Br1 Cl2 Cs2 I3 Pb2 [#38] by BEEF-vdW -> mean electron effective mass 0.23 electron masses
2H-AgAlO₂, +1.5% biaxial strain in the (11-20) plane, other dimensions held by r2SCAN -> mean distance to the nearest neighbour 1.982 Å, shortest distance from Al to its first shell of neighbours 1.927 Å, longest distance from Al to its first shell of neighbours 1.945 Å
Cu1 In1 Sb1 [#129], on the lattice of AuInSb by r2SCAN -> resistivity from phonons at 300 K (in the basal plane) 18.82 μΩ cm, resistivity from phonons at 300 K (along c) 26.92 μΩ cm, electron-phonon coupling constant λ 0.821, electrons' mean free path at 300 K 5.752 nm
Ge1 In1 Sn4 Te6 [#12] by PBEsol -> transverse speed of sound in a polycrystal 1.965 km/s, elastic Debye temperature 210.1 K